Compound & Space group & Method & Result \\
\hline
HgIn & #166 & r2SCAN+rVV10 & enthalpy of formation -0.03 eV per atom \\
LiNi$_{4}$O$_{5}$ & #12 & DFT-r2SCAN & volumetric mass density 6.12 g/cm3; energy above the convex hull of competing phases 21 meV per atom; cohesive energy (E$_{coh}$) 4.74 eV per atom; density of states at the Fermi level 0.48 per eV per atom \\